DFT results

an O vacancy near the interface of amorphous SiO2 on β-Ga2O3(-201), 2.9 Å into the β-Ga2O3 from interface 1, total charge +2, reaction: H in the O vacancy + H on a nearby anion → the vacancy + H2 / r2SCAN + harmonic transition-state theory (remark: one path at one site in one model; only H's modes are counted; no tunnelling; not checked against measurements) / forward H/D kinetic isotope effect at 125 °C: 3.3 / forward H/D kinetic isotope effect at 400 °C: 2.2 / H/D KIE for the reverse step at 125 °C: 2.2 / H/D KIE for the reverse step at 400 °C: 2.0
Ga dangling bond back-bonded to three As atoms near the HfO$_{2}$/GaAs(110) interface, 1.0 Å into the GaAs from interface 2, the lower (110) face of GaAs against HfO2, total charge 0, reaction: Ga• + HCl → Ga-Cl + H / r2SCAN + harmonic transition-state theory (remark: one path at one site in one model; the released atom ends up bonded, not free; only H's modes are counted; no tunnelling; not checked against measurements) / forward H/D kinetic isotope effect at 125 °C: 3.4 / forward H/D kinetic isotope effect at 400 °C: 2.2 / H/D KIE for the reverse step at 125 °C: 2.0 / H/D KIE for the reverse step at 400 °C: 1.6
intact O site in the near-interface region of GeO$_{2}$ on Ge(001), 0.6 Å into the amorphous GeO2 from interface 1, total charge +1, reaction: H in a bond of the channel → H on the interface's O / r2SCAN + harmonic transition-state theory (remark: one path at one site in one model; an end point may not be fully relaxed; more than one step, with one saddle converged; the reactants have a lower arrangement; only H's modes are counted; no tunnelling; not checked against measurements) / forward H/D kinetic isotope effect at 125 °C: 2.3 / forward H/D kinetic isotope effect at 400 °C: 1.7